Relaxed structures from a DFT study of Ni on B's site in Al7BN8 (Cm)

They can include metastable forms and reference structures, such as a clean host or a free molecule. Learned potentials proposed many of the starting structures, and made any amorphous part.

A periodic cell (Al42B5N48Ni, atomic moments summing to 2.6 μB), relaxed in r2SCAN:
96
Lattice="9.7657 0 0.0055 4.8829 -9.1373 0.0027 -0.0177 0 -10.5579" pbc="T T T"
Al -0.006 0 -10.554
Al 5.002 -6.084 -10.54
N 12.896 -6.092 -10.536
Al 9.885 -3.053 -10.536
N 8.014 -3.046 -10.538
N 3.12 -0.001 -10.522
Al 5.002 0.001 -10.539
Al 7.368 -7.602 -9.692
N 10.392 -7.588 -9.662
Al 12.257 -7.586 -9.663
Al 7.373 -1.553 -9.665
Al 2.486 -1.536 -9.692
N 5.508 -1.548 -9.665
N 5.486 -7.632 -9.634
Al 2.486 -4.614 -9.644
N 10.369 -4.596 -9.626
N 5.486 -4.541 -9.63
Al 7.368 -4.527 -9.643
N 10.369 -1.505 -9.63
Al 4.885 -7.579 -7.871
Al 9.887 -7.582 -7.881
N 8.007 -7.508 -7.929
Al 4.941 -4.584 -7.855
Al 9.825 -4.553 -7.851
N 3.125 -1.631 -7.93
Al 5.004 -1.555 -7.884
Al 9.769 -1.556 -7.866
N 12.749 -7.485 -7.805
N 3.027 -4.741 -7.796
N 7.911 -4.399 -7.794
N 7.865 -1.655 -7.807
N 5.451 -9.135 -7.016
N 5.535 -6.097 -6.997
N 10.592 -6.072 -7.001
B 12.211 -6.088 -6.999
Al 7.376 -6.028 -6.985
Al 2.493 -3.111 -6.986
N 5.709 -3.065 -7.005
B 7.328 -3.051 -7.003
N 10.417 -3.04 -6.993
Ni 2.513 0 -7.015
N 5.489 0 -6.992
Al 7.365 -0.002 -6.973
N 12.752 -6.094 -5.392
N 7.868 -3.043 -5.395
Al 4.88 -6.097 -5.276
N 8.009 -6.092 -5.253
Al 9.89 -6.088 -5.251
N 3.126 -3.046 -5.254
Al 5.008 -3.049 -5.254
Al 9.762 -3.04 -5.272
Al 0.07 0.001 -5.229
Al 4.921 -0.001 -5.222
N 7.967 -0.001 -5.231
N 3.051 -0.001 -5.134
N 5.497 -4.598 -4.36
Al 7.378 -4.592 -4.367
Al 2.495 -4.546 -4.368
N 10.38 -4.538 -4.357
N 5.489 -7.591 -4.346
Al 7.372 -7.555 -4.302
N 10.391 -7.616 -4.337
Al 12.259 -7.634 -4.349
Al 2.489 -1.583 -4.303
N 5.509 -1.521 -4.339
Al 7.377 -1.505 -4.35
N 10.372 -1.545 -4.343
Al 4.955 -7.624 -2.566
Al 9.844 -7.594 -2.565
Al 4.961 -4.561 -2.582
Al 9.843 -4.576 -2.579
Al 4.961 -1.542 -2.567
Al 9.84 -1.513 -2.563
N 12.808 -7.743 -2.508
N 7.925 -7.464 -2.48
N 7.928 -4.685 -2.53
N 3.046 -4.453 -2.532
N 3.043 -1.675 -2.483
N 7.928 -1.397 -2.509
N 10.59 -9.136 -1.736
N 5.71 -6.088 -1.735
B 7.351 -6.08 -1.713
N 10.434 -6.081 -1.711
Al 12.273 -6.09 -1.701
B 2.468 -3.061 -1.712
N 5.551 -3.055 -1.713
Al 7.389 -3.049 -1.703
N 10.593 -3.049 -1.731
N 0.672 0.001 -1.713
Al 2.511 -0.001 -1.699
B 7.346 -0.001 -1.719
N 7.87 -6.063 -0.145
N 2.986 -3.077 -0.146
N 7.883 -0.002 -0.125
Al 9.77 -6.087 0.001
Al 4.887 -3.05 -0.002

A periodic cell (Al42B5N48Ni, charge +2, atomic moments summing to 1 μB), relaxed in r2SCAN with forces of up to 0.12 eV/Å left:
96
Lattice="9.7657 0 0.0055 4.8829 -9.1373 0.0027 -0.0177 0 -10.5579" pbc="T T T"
Al 4.999 -6.08 -10.545
N 12.894 -6.096 -10.536
Al 9.877 -3.061 -10.542
N 8.008 -3.047 -10.537
N 3.12 -0.005 -10.531
Al 5.001 -0.001 -10.544
Al 7.357 -7.617 -9.716
N 10.378 -7.588 -9.652
Al 12.258 -7.59 -9.667
N 5.494 -1.55 -9.656
Al 7.372 -1.556 -9.669
Al 2.468 -1.536 -9.726
N 5.485 -7.635 -9.641
Al 2.484 -4.619 -9.649
N 10.37 -4.597 -9.629
N 5.484 -4.541 -9.633
Al 7.363 -4.527 -9.644
N 10.362 -1.507 -9.64
Al 4.905 -7.553 -7.886
Al 9.908 -7.583 -7.871
N 7.985 -7.545 -7.898
Al 4.945 -4.581 -7.861
Al 9.829 -4.562 -7.858
N 3.088 -1.601 -7.917
Al 5.015 -1.553 -7.879
Al 9.786 -1.59 -7.884
N 12.769 -7.5 -7.801
N 3.033 -4.743 -7.8
N 7.916 -4.404 -7.796
N 7.881 -1.65 -7.804
N 5.536 -6.091 -6.992
N 10.596 -6.079 -6.999
B 12.22 -6.088 -6.984
Al 7.369 -6.008 -6.966
Al 2.482 -3.139 -6.976
N 5.707 -3.06 -7.006
B 7.335 -3.052 -6.991
N 10.416 -3.053 -6.989
N 0.663 -0.01 -7.015
Ni 2.544 -0.01 -7.028
N 5.489 -0.002 -6.995
Al 7.361 -0.008 -6.978
N 12.746 -6.093 -5.398
N 7.858 -3.043 -5.402
Al 4.876 -6.087 -5.272
N 3.128 -3.048 -5.259
Al 5.007 -3.049 -5.253
Al 9.755 -3.046 -5.269
Al 4.969 -9.135 -5.193
N 7.903 -9.127 -5.189
Al 9.819 -9.13 -5.23
N 8.011 -6.083 -5.249
Al 9.891 -6.083 -5.248
N 7.988 0 -5.249
Al 12.263 -7.633 -4.352
N 5.493 -4.594 -4.357
Al 7.372 -4.588 -4.357
Al 2.49 -4.548 -4.363
N 10.376 -4.539 -4.356
Al 7.379 -1.502 -4.353
N 5.487 -7.584 -4.343
N 10.386 -7.622 -4.344
Al 7.36 -7.524 -4.297
Al 2.471 -1.61 -4.307
N 10.367 -1.55 -4.342
N 5.498 -1.508 -4.348
Al 4.947 -7.621 -2.56
Al 9.846 -7.597 -2.564
Al 4.955 -4.556 -2.579
Al 9.836 -4.579 -2.578
Al 4.96 -1.537 -2.567
Al 9.832 -1.516 -2.557
N 12.8 -7.746 -2.515
N 7.925 -7.47 -2.487
N 7.92 -4.691 -2.523
N 3.036 -4.448 -2.529
N 3.04 -1.664 -2.498
N 7.919 -1.395 -2.517
N 5.547 -9.136 -1.714
N 10.59 -9.135 -1.738
N 5.71 -6.085 -1.739
B 7.339 -6.077 -1.717
N 10.431 -6.083 -1.714
Al 12.269 -6.096 -1.7
B 2.452 -3.079 -1.72
N 10.591 -3.052 -1.735
N 5.546 -3.049 -1.717
Al 7.383 -3.05 -1.701
Al 2.504 -0.001 -1.707
B 7.338 -0.004 -1.725
N 2.984 -3.077 -0.151
N 7.872 -6.066 -0.137
N 7.868 -0.003 -0.128
Al 9.772 -6.084 -0.003
Al 4.886 -3.055 -0.007
Al 0.001 -0.002 -0.003

A periodic cell (Al42B5N48Ni, charge -2, atomic moments summing to 1 μB), relaxed in r2SCAN with forces of up to 0.20 eV/Å left:
96
Lattice="9.7657 0 0.0055 4.8829 -9.1373 0.0027 -0.0177 0 -10.5579" pbc="T T T"
Al 4.847 -3.053 -10.553
Al -0.003 -0.013 -10.551
Al 4.996 -6.095 -10.54
N 12.889 -6.099 -10.534
N 8.006 -3.072 -10.543
Al 9.878 -3.072 -10.538
N 3.117 -0.013 -10.544
Al 4.996 -0.017 -10.545
Al 7.366 -7.626 -9.662
N 10.404 -7.611 -9.679
Al 12.258 -7.599 -9.658
N 5.524 -1.556 -9.682
Al 7.376 -1.573 -9.665
Al 2.482 -1.541 -9.67
N 5.472 -7.639 -9.645
Al 2.478 -4.615 -9.634
Al 7.359 -4.552 -9.632
N 10.356 -4.616 -9.627
N 5.472 -4.55 -9.629
N 10.354 -1.527 -9.641
N 8.056 -7.376 -8.009
N 3.172 -1.808 -8.02
Al 4.893 -7.612 -7.861
Al 9.86 -7.596 -7.889
Al 4.978 -1.574 -7.894
Al 9.771 -1.556 -7.856
N 12.739 -7.486 -7.812
N 3.01 -4.781 -7.787
Al 4.921 -4.589 -7.847
Al 9.806 -4.58 -7.847
N 7.895 -4.391 -7.786
N 7.853 -1.684 -7.817
Ni 2.483 -0.044 -7.067
N 5.526 -6.102 -7.001
Al 7.376 -6.054 -6.996
N 10.595 -6.09 -7.001
B 12.206 -6.112 -7.02
Al 2.488 -3.116 -6.997
N 5.711 -3.077 -7.004
B 7.318 -3.061 -7.024
N 10.405 -3.066 -6.997
N 0.446 -0.014 -7.029
N 5.502 -0.016 -6.998
Al 7.395 -0.017 -6.972
N 12.755 -6.114 -5.381
N 7.871 -3.054 -5.387
Al 4.879 -6.116 -5.283
Al 9.884 -6.108 -5.261
N 3.124 -3.072 -5.253
Al 5.002 -3.061 -5.262
Al 9.759 -3.05 -5.278
Al 0.081 -0.015 -5.258
N 8.005 -6.096 -5.249
Al 4.889 -0.015 -5.227
N 7.957 -0.016 -5.209
N 3.081 -0.015 -5.005
Al 2.493 -4.566 -4.377
N 5.495 -4.612 -4.361
Al 7.375 -4.601 -4.375
N 10.378 -4.556 -4.36
Al 7.376 -1.521 -4.35
N 5.481 -7.603 -4.344
Al 7.374 -7.588 -4.322
N 10.4 -7.623 -4.339
Al 12.259 -7.649 -4.348
Al 2.488 -1.58 -4.328
N 10.362 -1.564 -4.341
N 5.516 -1.544 -4.341
Al 4.951 -7.637 -2.572
Al 9.825 -7.607 -2.581
Al 4.949 -4.577 -2.587
Al 9.834 -4.591 -2.586
Al 4.942 -1.563 -2.582
Al 9.838 -1.528 -2.569
N 12.802 -7.759 -2.499
N 7.909 -7.454 -2.476
N 7.921 -4.686 -2.539
N 3.037 -4.484 -2.541
N 3.027 -1.714 -2.483
N 7.923 -1.41 -2.501
N 5.696 -0.014 -1.75
N 5.696 -6.097 -1.738
B 7.35 -6.099 -1.709
N 10.424 -6.098 -1.713
Al 12.264 -6.106 -1.696
B 2.468 -3.071 -1.713
N 5.539 -3.071 -1.713
Al 7.379 -3.062 -1.704
N 10.579 -3.069 -1.736
N 0.667 -0.012 -1.718
Al 2.509 -0.017 -1.718
B 7.342 -0.016 -1.718
N 7.854 -6.074 -0.165
N 2.966 -3.094 -0.171
N 7.887 -0.017 -0.128
Al 9.753 -6.113 0.006

A periodic cell (Al42B5N48Ni, charge -3, atomic moments summing to 1.4 μB), relaxed in r2SCAN with forces of up to 0.16 eV/Å left:
96
Lattice="9.7657 0 0.0055 4.8829 -9.1373 0.0027 -0.0177 0 -10.5579" pbc="T T T"
Al 4.856 -3.032 -10.551
Al 4.887 -9.123 -10.543
N 8.006 -9.119 -10.522
Al 9.882 -9.135 -10.528
Al 5.005 -6.074 -10.538
N 8.006 -3.052 -10.522
Al 9.88 -3.038 -10.527
N 10.414 -7.586 -9.677
Al 12.272 -7.575 -9.68
Al 2.491 -4.588 -9.659
N 5.527 -1.54 -9.663
N 5.482 -7.611 -9.633
Al 7.374 -7.598 -9.646
N 10.367 -4.588 -9.63
N 5.486 -4.529 -9.623
Al 7.372 -4.538 -9.62
Al 7.382 -1.553 -9.638
Al 2.489 -1.501 -9.633
N 10.36 -1.497 -9.625
N 8.068 -7.341 -7.993
N 3.186 -1.77 -7.979
Al 4.9 -7.578 -7.852
Al 9.876 -7.57 -7.884
Al 4.994 -1.547 -7.875
N 12.752 -7.469 -7.839
N 3.024 -4.747 -7.818
Al 4.932 -4.571 -7.843
Al 9.819 -4.55 -7.847
N 7.908 -4.365 -7.775
N 7.864 -1.661 -7.791
Al 9.784 -1.527 -7.841
Ni 2.491 -0.021 -7.115
N 5.335 -9.12 -7.016
N 10.398 -9.126 -6.981
Al 12.289 -9.113 -6.957
N 5.534 -6.074 -6.974
N 10.595 -6.058 -7.013
B 12.221 -6.083 -7.039
Al 7.383 -6.024 -6.976
Al 2.506 -3.107 -6.983
N 5.723 -3.055 -6.992
B 7.336 -3.034 -7.002
N 10.421 -3.042 -6.988
N 12.75 -6.088 -5.501
N 7.891 -3.023 -5.374
Al 9.912 -6.083 -5.255
Al 9.785 -3.032 -5.262
Al 4.969 -9.125 -5.245
Al 9.789 -9.117 -5.205
N 12.845 -9.103 -5.188
Al 4.862 -6.091 -5.24
N 8.026 -6.07 -5.237
N 3.132 -3.07 -5.232
Al 5.009 -3.036 -5.249
N 7.979 -9.132 -4.992
N 5.52 -4.574 -4.356
Al 7.394 -4.576 -4.358
N 5.507 -7.592 -4.341
Al 7.395 -7.567 -4.306
N 10.429 -7.592 -4.328
Al 12.308 -7.556 -4.299
Al 2.542 -4.604 -4.326
N 10.405 -4.536 -4.35
Al 2.503 -1.562 -4.311
N 5.525 -1.519 -4.329
Al 7.386 -1.482 -4.335
N 10.371 -1.535 -4.331
Al 4.915 -7.574 -2.578
Al 9.861 -7.589 -2.568
Al 4.91 -4.59 -2.593
Al 9.866 -4.556 -2.573
Al 4.942 -1.546 -2.566
Al 9.839 -1.491 -2.555
N 7.94 -7.425 -2.463
N 7.947 -4.669 -2.525
N 3.012 -4.319 -2.465
N 3.03 -1.647 -2.462
N 7.927 -1.426 -2.49
N 12.783 -7.862 -2.43
Al 12.327 -6.082 -1.795
N 5.55 -9.102 -1.713
Al 7.394 -9.104 -1.7
N 5.734 -6.07 -1.717
B 7.374 -6.074 -1.699
N 10.463 -6.07 -1.718
N 5.541 -3.07 -1.713
Al 7.383 -3.061 -1.692
B 2.476 -3.009 -1.69
N 10.572 -3.018 -1.715
N 5.693 -0.016 -1.726
B 7.35 -0.032 -1.695
N 7.883 -6.052 -0.151
N 2.976 -3.035 -0.133
N 7.894 -0.018 -0.096
Al 9.784 -6.087 -0.005
N 12.916 -6.073 -0.014

A periodic cell (Al105B14N120Ni, charge -1, atomic moments summing to 1.8 μB), relaxed in r2SCAN:
240
Lattice="9.7746 -9.1373 5.2844 -9.7746 -9.1373 -5.2844 4.8652 -9.1373 -10.5552" pbc="T T T"
N -1.751 -20.016 -13.258
N -1.753 -16.54 -13.253
Al 0.043 -22.862 -13.125
Al -4.874 -16.721 -13.143
Al 0.043 -13.69 -13.125
N 0.834 -21.343 -12.278
Ni -2.336 -18.279 -12.342
N 0.577 -18.276 -12.275
N -4.251 -15.217 -12.274
Al -2.406 -15.152 -12.267
N 0.833 -15.208 -12.278
N 2.978 -21.325 -10.67
N 2.978 -15.226 -10.67
N -1.922 -12.174 -10.67
Al -4.907 -15.233 -10.558
Al -0.025 -12.185 -10.552
N 3.116 -24.363 -10.534
Al 0.109 -21.319 -10.532
Al 4.871 -21.323 -10.548
Al -0.011 -18.274 -10.499
N 3.108 -18.275 -10.536
N -1.769 -15.224 -10.529
Al 0.109 -15.231 -10.532
Al 4.87 -15.229 -10.549
N 3.116 -12.189 -10.534
Al 4.869 -9.139 -10.542
N -1.849 -18.273 -10.355
N 5.479 -25.905 -9.636
Al 2.477 -22.874 -9.642
N 5.487 -22.819 -9.629
N 0.625 -19.792 -9.621
Al 2.491 -19.773 -9.638
N 5.478 -19.82 -9.629
N 0.626 -16.757 -9.62
Al 2.491 -16.778 -9.637
N -4.299 -16.722 -9.625
Al -2.411 -16.702 -9.588
N 5.478 -16.731 -9.629
N -4.284 -13.732 -9.637
Al -2.402 -13.733 -9.638
N 0.597 -13.68 -9.633
Al 2.477 -13.678 -9.642
N 5.487 -13.733 -9.63
N 0.592 -10.687 -9.638
Al 2.47 -10.7 -9.646
N 5.48 -10.648 -9.637
Al 4.938 -22.846 -7.852
Al 0.059 -19.817 -7.851
Al 0.059 -16.734 -7.851
Al -4.82 -13.699 -7.859
Al 0.059 -13.722 -7.854
Al 4.938 -13.705 -7.852
Al -4.818 -10.672 -7.857
Al 4.902 -10.692 -7.859
Al 0.072 -10.647 -7.854
N 3.021 -22.959 -7.801
N 7.901 -22.64 -7.776
N 7.91 -19.906 -7.792
Al 4.943 -19.784 -7.848
Al 9.826 -19.808 -7.846
N 3.029 -19.67 -7.792
N 3.029 -16.881 -7.792
Al 4.943 -16.768 -7.848
Al 9.826 -16.745 -7.846
N -1.86 -16.59 -7.75
N 7.91 -16.648 -7.793
N 7.901 -13.915 -7.777
N -1.856 -13.827 -7.793
N 3.021 -13.592 -7.801
N -6.735 -10.786 -7.808
N 2.988 -10.82 -7.805
N -1.849 -10.534 -7.797
N 2.987 -7.457 -7.806
N 0.65 -21.324 -6.983
Al 2.49 -21.319 -6.977
N 5.689 -21.311 -7.008
B 7.331 -21.307 -7.001
N 10.417 -21.317 -6.983
N 0.807 -18.275 -7.012
B 2.442 -18.275 -6.995
N 5.53 -18.276 -6.983
Al 7.369 -18.277 -6.969
N 10.58 -18.276 -7.004
N -4.075 -15.227 -7.003
B -2.437 -15.233 -6.979
N 0.65 -15.228 -6.982
Al 2.489 -15.233 -6.977
N 5.689 -15.241 -7.008
B 7.331 -15.246 -7.002
N 10.418 -15.235 -6.983
Al 7.369 -12.265 -6.985
B -7.315 -12.203 -7.008
N -4.229 -12.187 -7
Al -2.389 -12.182 -6.98
N 0.802 -12.19 -7.012
B 2.43 -12.182 -7.005
N 5.524 -12.197 -6.99
N -4.064 -9.138 -7.019
B -2.428 -9.138 -6.998
N 0.67 -9.139 -6.996
Al 2.527 -9.138 -6.975
N 5.397 -9.137 -7.02
N -6.791 -12.213 -5.46
N 2.97 -18.276 -5.395
N 12.738 -18.276 -5.385
N -1.914 -15.222 -5.376
N 7.852 -15.239 -5.385
N 2.964 -12.182 -5.4
N -1.884 -9.138 -5.408
N 2.964 -6.094 -5.401
N 3.129 -21.32 -5.252
Al 5.008 -21.319 -5.25
Al 0.12 -18.276 -5.252
Al 4.87 -18.275 -5.268
Al -0.015 -15.229 -5.269
N 3.129 -15.231 -5.252
Al 5.007 -15.231 -5.251
Al 9.749 -15.229 -5.268
Al -4.891 -12.181 -5.285
N -1.751 -12.19 -5.255
Al 0.122 -12.19 -5.255
Al 4.867 -12.18 -5.274
Al -4.751 -9.139 -5.258
Al 0.011 -9.139 -5.281
Al 0.122 -6.087 -5.256
N 8.008 -18.276 -5.245
Al 9.883 -18.276 -5.248
N 8.005 -12.188 -5.246
N -6.636 -9.139 -5.248
N 3.083 -9.138 -5.221
Al 4.965 -9.137 -5.24
N 0.608 -19.823 -4.353
Al 2.489 -19.831 -4.362
N 5.491 -19.771 -4.35
Al 7.373 -19.765 -4.353
Al -2.393 -16.784 -4.358
N 5.491 -16.779 -4.35
Al 7.373 -16.786 -4.353
N 0.608 -16.729 -4.353
Al 2.489 -16.72 -4.362
N 10.366 -16.727 -4.354
Al 12.244 -16.714 -4.362
Al -2.4 -13.669 -4.356
N 0.611 -13.734 -4.355
Al 2.491 -13.736 -4.37
N 5.49 -13.681 -4.353
Al 7.372 -13.68 -4.355
Al -7.273 -10.685 -4.416
N -4.231 -10.686 -4.391
Al -2.368 -10.687 -4.377
Al 2.477 -10.635 -4.351
Al -7.274 -7.594 -4.413
N -4.232 -7.592 -4.39
Al -2.368 -7.589 -4.378
Al 2.476 -7.641 -4.351
N 0.611 -4.543 -4.356
Al 2.491 -4.541 -4.371
N -4.285 -13.676 -4.35
N 10.371 -13.733 -4.349
N 5.476 -10.69 -4.342
Al 7.364 -10.71 -4.305
N 0.596 -10.643 -4.349
N 0.596 -7.634 -4.349
Al 0.075 -16.764 -2.573
Al 9.846 -16.767 -2.57
Al 4.957 -16.741 -2.573
Al 0.075 -13.694 -2.578
Al 4.954 -13.715 -2.575
Al 9.832 -13.693 -2.57
Al -4.775 -10.708 -2.615
Al 0.062 -10.671 -2.571
Al 4.947 -10.65 -2.566
Al -4.776 -7.569 -2.614
Al 0.061 -7.606 -2.571
Al 4.947 -7.625 -2.565
Al 0.075 -4.583 -2.579
N -1.843 -16.879 -2.515
N 7.926 -16.88 -2.512
N 3.039 -16.628 -2.523
N 3.037 -13.82 -2.532
N -1.839 -13.583 -2.518
N 7.918 -13.586 -2.509
N -1.855 -10.78 -2.516
N 7.915 -10.823 -2.466
N 3.031 -10.535 -2.508
N 3.031 -7.742 -2.508
N -1.855 -7.496 -2.517
N -1.839 -4.694 -2.519
N 3.037 -4.457 -2.534
N 0.663 -18.276 -1.708
Al 2.506 -18.276 -1.697
Al -2.382 -15.23 -1.704
N 0.82 -15.225 -1.738
B 2.459 -15.212 -1.722
N 5.546 -15.227 -1.716
Al 7.386 -15.231 -1.696
N 10.576 -15.224 -1.729
B 12.205 -15.232 -1.722
B -2.426 -12.198 -1.706
N 0.658 -12.182 -1.712
Al 2.499 -12.183 -1.698
N 5.699 -12.186 -1.72
B 7.338 -12.18 -1.695
Al -2.42 -9.138 -1.702
N 0.816 -9.138 -1.73
B 2.448 -9.138 -1.712
N 5.541 -9.138 -1.704
Al 7.384 -9.138 -1.693
B -2.427 -6.078 -1.707
N 0.658 -6.094 -1.712
Al 2.499 -6.094 -1.698
N 0.82 -3.052 -1.739
Al -2.383 -3.047 -1.704
N 2.982 -15.204 -0.174
N 7.86 -12.192 -0.093
N 2.98 -9.139 -0.115
Al 0.127 -15.224 0.021
Al 4.883 -15.234 0
N 8.024 -15.224 0.029
N 3.134 -12.179 0.029
Al 5.011 -12.186 0.035
Al 9.76 -12.185 0.015
Al 0.122 -9.138 0.024
Al 4.88 -9.139 0.012
N 8.018 -9.138 0.037
N 3.134 -6.099 0.029
Al 5.011 -6.091 0.035
Al 0.128 -3.054 0.019
Al 2.504 -13.673 0.921
N 5.489 -13.739 0.935
Al 7.375 -13.745 0.928
Al 2.496 -10.689 0.92
N 5.499 -10.636 0.932
Al 7.381 -10.63 0.926
Al 2.496 -7.589 0.92
N 5.5 -7.641 0.932
Al 2.504 -4.606 0.92
Al 9.849 -10.65 2.711
N 7.931 -10.535 2.769
B 7.346 -9.139 3.573
